When tungsten in an interstitial position (W$_{\mathrm{i}}$) in galena (PbS) (Fm$\bar{3}$m) (under the most favourable growth conditions for the dopant, Δμ_W = -0.07 eV relative to the elemental phase) is calculated with r2SCAN+rVV10 with HSE06 band edges (remark: a lower state may be missing; an unsure finite-size correction; not checked against measurements), the formation energy with Fermi level at valence band top (charge +6) is 1.67 eV.